Calculated properties

When a surface Zr atom (bonded to 5 O, and to S of the adsorbate; 0.8 Å below the adsorbate-free surface's top heavy atom) beside reacted EtSH (split into C2H5S (on Zr) and H (on O)) on ZrO$_2$(001) (monoclinic, clean surface) (coverage 0.93 × 10¹⁴ cm⁻²) is calculated with PBEsol ΔSCF on r2SCAN+rVV10 geometries (remark: its lab check passed, but had no case like this; the surface is metastable, as it has a lower form; other products may be lower; less sure for a transition metal in a compound), the Zr 3d5/2 BE shift from the substrate signal is -0.20 eV.